Simulation summary

| crystal | case | method | remark | C11 [GPa] | C12 [GPa] | C13 [GPa] | C33 [GPa] | C44 [GPa] |
|---|---|---|---|---|---|---|---|---|
| wurtzite-type Al₀.₇₅Sc₀.₂₅N with gallium substituted on 16.7% of the cation sites | (0001) film, equibiaxial strain +1%, one SQS realization (Al₂₈Sc₁₂Ga₈N₄₈), single polarization domain | r2SCAN+rVV10 | not checked against measurements | 314 | 138 | 124 | 237 | 105 |